DFT results

Task: estimate the DFT-HSE06 result for MgSi2B12 [Pbam].
Answer: calculated Eg 2.51 eV

Task: estimate the r2SCAN+rVV10 result for triclinic RbGaGe4Se10 [P-1, No. 2].
Answer: calculated Eg 1.80 eV

Task: estimate the DFT-HSE06 result for monoclinic LiSi2BO6 [C2, No. 5].
Answer: calculated Eg 7.85 eV

Q: What does DFT-HSE06 give for triclinic Al7Ti7GeBO28 [P1, No. 1] (spin-paired calculation)?
A: The calculated Eg is 5.20 eV.

Task: estimate the r2SCANh result for monoclinic Ag2HfO3 [C2/m, No. 12].
Answer: calculated Eg 2.51 eV

Q: What does r2SCANh give for triclinic Y16AgGa15O48 [P-1, No. 2]?
A: The calculated Eg is 1.90 eV.

Task: estimate the DFT-r2SCAN result for orthorhombic Ba2Ca3C3P2 [Pnma, No. 62].
Answer: calculated Eg 1.58 eV

Task: estimate the r2SCANh result for cubic Zn15SnS16 [I-43m, No. 217].
Answer: calculated Eg 1.99 eV

Task: estimate the QSGW result for MgO [Fm-3m].
Answer: calculated Eg 9.73 eV
Experiment gives MgO (Fm-3m) a band gap of 7.7 eV (direct, optical).

Q: What does DFT-HSE06 give for rhombohedral KCa4P2Br3 [R-3m, No. 166]?
A: The calculated Eg is 2.47 eV.

Task: estimate the DFT-HSE06 result for rhombohedral GaSnS3Cl [R-3, No. 148].
Answer: calculated Eg 2.68 eV

Task: estimate the DFT-HSE06 result for Sr4Al6O13 [I-43m].
Answer: calculated Eg 4.88 eV